Simulation summary

Task: estimate the r²SCAN result for hexagonal ZnO (P63mc) with I substituting for 6.25% of the O atoms (2.6×10²¹ cm⁻³) (periodic dopants in the neutral charge state, lattice vectors of the r2SCAN-relaxed undoped host) (remark: not checked against measurements).
Answer: ⟨Δa/a⟩ expected on full cell relaxation 2.175 %, lattice strain Δc/c₀ at zero stress 2.533 %, fractional change in lattice spacing normal to c if the supercell were relaxed 1.996 %, dopant-induced linear strain normalized to dopant density 8.22 Å3 and theoretical bandgap shift caused solely by the dopants' lattice strain -0.104 eV

Q: What does r²SCAN give for P-4m2 Si3Ge with 1.9×10²⁰ B atoms/cm³ occupying 1.56% of the Ge positions (ordered alloy host at its undoped r2SCAN lattice constants, with a periodic neutral impurity array) (remark: not checked against measurements)?
A: The ⟨Δa/a⟩ expected on full cell relaxation is -0.134 %, the lattice strain Δc/c₀ at zero stress is -0.128 %, the fractional change in lattice spacing normal to c if the supercell were relaxed is -0.136 %, the dopant-induced linear strain normalized to dopant density is -7.09 Å3 and the theoretical bandgap shift caused solely by the dopants' lattice strain is -0.009 eV.

Task: estimate the r²SCAN result for InP (F-43m) at a substitutional C doping level of 6.1×10²⁰ cm⁻³ (P-site dopant fraction x = 3.12%) (periodically repeated neutral impurities, r2SCAN+rVV10 lattice of the pure host) (remark: not checked against measurements).
Answer: ⟨Δa/a⟩ expected on full cell relaxation -0.441 %, dopant-induced linear strain normalized to dopant density -7.19 Å3 and theoretical bandgap shift caused solely by the dopants' lattice strain 0.077 eV

Task: estimate the r²SCAN result for ZnO (space group P6_3mc) doped with 8.8×10²⁰ cm⁻³ of Ge replacing 2.08% of the Zn atoms (periodic dopants in the neutral charge state, lattice vectors of the r2SCAN-relaxed undoped host) (remark: not checked against measurements).
Answer: ⟨Δa/a⟩ expected on full cell relaxation 0.208 %, lattice strain Δc/c₀ at zero stress 0.377 %, fractional change in lattice spacing normal to c if the supercell were relaxed 0.124 %, dopant-induced linear strain normalized to dopant density 2.36 Å3 and theoretical bandgap shift caused solely by the dopants' lattice strain -0.012 eV

Q: What does r²SCAN give for R3m InGaZnO4 with 25% of the Zn atoms replaced by W (3.1×10²¹ cm⁻³) (crystal with Ga and Zn in separate layers, periodic array of neutral dopants, at the undoped r2SCAN lattice, site symmetry m) (remark: not checked against measurements; another form is close in energy, and other methods may prefer it)?
A: The ⟨Δa/a⟩ expected on full cell relaxation is 0.948 %, the lattice strain Δc/c₀ at zero stress is 0.902 %, the fractional change in lattice spacing normal to c if the supercell were relaxed is 0.971 %, the dopant-induced linear strain normalized to dopant density is 3.09 Å3 and the theoretical bandgap shift caused solely by the dopants' lattice strain is -0.109 eV.

Q: What does r²SCAN give for Si (Fd-3m) with In on 3.12% of the Si sites (1.5×10²¹ cm⁻³) (periodic array of neutral dopants, at the undoped r2SCAN lattice)?
A: The ⟨Δa/a⟩ expected on full cell relaxation is 0.597 % and the dopant-induced linear strain normalized to dopant density is 3.85 Å3.

Q: What does r²SCAN give for SiGe (F-43m) at a substitutional Sn doping level of 7.3×10²⁰ cm⁻³ (Si-site dopant fraction x = 3.12%) (ordered alloy host at its undoped r2SCAN lattice constants, with a periodic neutral impurity array) (remark: not checked against measurements)?
A: The ⟨Δa/a⟩ expected on full cell relaxation is 0.304 %, the dopant-induced linear strain normalized to dopant density is 4.15 Å3 and the theoretical bandgap shift caused solely by the dopants' lattice strain is 0.014 eV.

Q: What does r2SCAN+rVV10 give for arsenic-doped 2H-MoSe2 (P63/mmc) at a doping level of 3.2×10²⁰ atoms/cm³ (1% Se-site substitution) (layered bulk, ordered array of neutral dopants, undoped r2SCAN+rVV10 cell) (remark: not checked against measurements)?
A: The ⟨Δa/a⟩ expected on full cell relaxation is -0.082 %, the lattice strain Δc/c₀ at zero stress is -0.424 %, the fractional change in lattice spacing normal to c if the supercell were relaxed is 0.089 %, the dopant-induced linear strain normalized to dopant density is -2.54 Å3 and the theoretical bandgap shift caused solely by the dopants' lattice strain is -0.023 eV.

Task: estimate the r²SCAN result for InGaZnO4 (R3m) with Sn on 4% of the Ga sites (4.9×10²⁰ cm⁻³) (crystal with Ga and Zn in separate layers, periodic array of neutral dopants, at the undoped r2SCAN lattice) (remark: not checked against measurements).
Answer: ⟨Δa/a⟩ expected on full cell relaxation 0.201 %, lattice strain Δc/c₀ at zero stress 0.138 %, fractional change in lattice spacing normal to c if the supercell were relaxed 0.232 %, dopant-induced linear strain normalized to dopant density 4.10 Å3 and theoretical bandgap shift caused solely by the dopants' lattice strain -0.022 eV

Task: estimate the r²SCAN result for tetragonal SnO2 (P42/mnm) with 6.25% of the Sn atoms replaced by As (1.7×10²¹ cm⁻³) (periodic dopants in the neutral charge state, lattice vectors of the r2SCAN-relaxed undoped host) (remark: not checked against measurements).
Answer: ⟨Δa/a⟩ expected on full cell relaxation -0.174 %, lattice strain Δc/c₀ at zero stress -0.202 %, fractional change in lattice spacing normal to c if the supercell were relaxed -0.160 %, dopant-induced linear strain normalized to dopant density -1.01 Å3 and theoretical bandgap shift caused solely by the dopants' lattice strain 0.062 eV

Q: What does r²SCAN give for SiGe (F-43m) with Sn on 0.926% of the Si sites (2.2×10²⁰ cm⁻³) (ordered alloy, periodic array of neutral dopants, at the undoped r2SCAN lattice) (remark: not checked against measurements)?
A: The ⟨Δa/a⟩ expected on full cell relaxation is 0.089 %, the dopant-induced linear strain normalized to dopant density is 4.09 Å3 and the theoretical bandgap shift caused solely by the dopants' lattice strain is 0.004 eV.

Q: What does r²SCAN give for SiGe (F-43m) with In on 3.7% of the Ge sites (8.7×10²⁰ cm⁻³) (ordered alloy, periodic array of neutral dopants, at the undoped r2SCAN lattice) (remark: not checked against measurements)?
A: The ⟨Δa/a⟩ expected on full cell relaxation is 0.315 %, the dopant-induced linear strain normalized to dopant density is 3.63 Å3 and the theoretical bandgap shift caused solely by the dopants' lattice strain is 0.015 eV.

Task: estimate the r²SCAN result for SiGe (F-43m) at a substitutional Ga doping level of 7.3×10²⁰ cm⁻³ (Si-site dopant fraction x = 3.12%) (ordered alloy host at its undoped r2SCAN lattice constants, with a periodic neutral impurity array) (remark: not checked against measurements).
Answer: ⟨Δa/a⟩ expected on full cell relaxation 0.065 %, dopant-induced linear strain normalized to dopant density 0.89 Å3 and theoretical bandgap shift caused solely by the dopants' lattice strain 0.003 eV

Task: estimate the r²SCAN result for Ti-doped β-Ga2O3 (C2/m, 2.5% of Ga sites substituted, 9.5×10²⁰ cm⁻³) (periodic array of neutral dopants, site beside 6 O, at the undoped r2SCAN lattice) (remark: not checked against measurements).
Answer: ⟨Δa/a⟩ expected on full cell relaxation 0.124 %, lattice strain along a if the cell were freed 0.066 %, lattice strain along b if the cell were freed 0.204 %, lattice strain normal to a and b if the cell were freed 0.102 %, dopant-induced linear strain normalized to dopant density 1.30 Å3 and theoretical bandgap shift caused solely by the dopants' lattice strain -0.029 eV

Q: What does r²SCAN give for InP (F-43m) with Mg on 3.7% of the In sites (7.3×10²⁰ cm⁻³) (periodic array of neutral dopants, at the undoped r2SCAN+rVV10 lattice) (remark: not checked against measurements)?
A: The ⟨Δa/a⟩ expected on full cell relaxation is -0.089 %, the dopant-induced linear strain normalized to dopant density is -1.23 Å3 and the theoretical bandgap shift caused solely by the dopants' lattice strain is 0.016 eV.

Task: estimate the r2SCAN+rVV10 result for bromine-doped 2H-WS2 (P63/mmc) at a doping level of 3.7×10²⁰ atoms/cm³ (1% S-site substitution) (layered bulk, ordered array of neutral dopants, undoped r2SCAN+rVV10 cell) (remark: not checked against measurements).
Answer: ⟨Δa/a⟩ expected on full cell relaxation 0.031 %, lattice strain Δc/c₀ at zero stress 0.080 %, fractional change in lattice spacing normal to c if the supercell were relaxed 0.006 %, dopant-induced linear strain normalized to dopant density 0.83 Å3 and theoretical bandgap shift caused solely by the dopants' lattice strain 0.004 eV